Calculated properties

crystal, space group, system, method, calculated band gap [eV]
Pd5AuAs, P4/mmm, -, DFT (r2SCAN), 0.00
SrPdAuAs2, P4/nmm, "(100) surface, 8.9 Å film", hybrid DFT (HSE06), 0.00
Au2Ag3, Immm, "(010) surface, 8.2 Å film", MS-B86bl, 0.00
Co2Ni2Cu, -, "(10-10) film, about 8 Å thick (on the ordered crystal's own axes), with Pt for the outermost Ni", HSE12s, 0.00